{"formula": "triclinic InSnSe3", "sg": "P-1", "case": "(001) surface, 7.2 Å film", "xc": "GGA-PBEsol", "γ_surf [J/m2]": 0.3}
{"formula": "cubic TiNbCo6", "sg": "Fm-3m", "case": "vanadium-on-Ti substitution, 1 in 4", "xc": "r²SCAN-L", "mean density of states in a window of roughly ±0.4 eV centred on EF [states/eV per atom]": 1.075}
{"formula": "monoclinic InSnI3", "sg": "C2/m", "xc": "HSE", "calculated band gap [eV]": 2.1}
{"formula": "CuInSn", "sg": "P4/nmm", "xc": "N12", "V/N [A^3/atom]": 21}
{"formula": "VPtSe4", "case": "atomically thin sheet", "xc": "r²SCAN", "remark": "doubtful", "electron affinity (EA) [eV]": 4.8}
{"formula": "tetragonal Hf3TaFe4", "sg": "P4/mmm", "case": "(110) surface, 8.7 Å film", "xc": "r²SCAN", "average nearest-neighbor distance ⟨dNN⟩ [Å]": 2.638, "film thickness (nucleus to nucleus) [Å]": 6.785, "shortest interatomic distance d_min [Å]": 2.549}
{"formula": "Zr2PtPdGa2", "sg": "P-6m2", "xc": "MACE-MPA-0 (machine-learned potential)", "E_f [eV atom⁻¹]": -0.8}
{"formula": "tetragonal Pd3CuIn2", "sg": "P4/mmm", "case": "(110) surface, 9.2 Å film", "xc": "HSE12s", "mean density of states in a window of roughly ±0.2 eV centred on EF [states/eV per atom]": 0.366}
{"formula": "orthorhombic ScTe3", "sg": "Cmcm", "case": "atomically thin sheet, 2 layers", "xc": "DFT-LDA", "mean density of states in a window of roughly ±0.2 eV centred on EF [states/eV per atom]": 0.269}
{"formula": "monoclinic WTi2VC4", "sg": "C2/m", "case": "(010) surface, 7.5 Å film", "xc": "HSEsol", "work function Φ [eV]": 4.1}
{"formula": "monoclinic In4GaPAs4", "sg": "Cm", "case": "(010) surface, 4.2 Å film", "xc": "GGA-PBEsol", "γ_surf [J/m2]": 0.5}
{"formula": "Cd4GeSe6", "sg": "Cc", "case": "P substituting for Se (site 1 of 6), 1 in 24", "xc": "r²SCAN", "lattice parameter a [Å]": 13.03, "lattice parameter b [Å]": 7.527, "length of lattice vector c [Å]": 12.97, "average nearest-neighbor distance at the 3-coordinate dopant site [Å]": 2.462, "relative change in volume per atom [%]": 0.233}
{"formula": "monoclinic Ag2Zn8Ga", "sg": "C2/m", "case": "(001) surface, 19.0 Å film", "xc": "GGA-PBEsol", "mean density of states in a window of roughly ±0.2 eV centred on EF [states/eV per atom]": 0.273}
{"formula": "trigonal Sc3HfC2S2", "sg": "P3m1", "case": "P-on-S substitution (next to 3 Hf and 3 Sc), 1 in 8", "xc": "PET-MAD-S 1.6 (machine-learned potential)", "ΔE_sub [eV]": 1.5}
{"formula": "L12 TaCo3", "sg": "Pm-3m", "xc": "PBEsol+DMFT", "largest persistent d-electron local moment in the paramagnet [Bohr magnetons]": 0.208, "largest unscreened (instantaneous) d-shell local moment [Bohr magnetons]": 1.435}
{"formula": "ThAsS", "sg": "P4/nmm", "case": "(100) surface, 6.0 Å film", "xc": "GGA-PBEsol", "work function Φ [eV]": 3.4}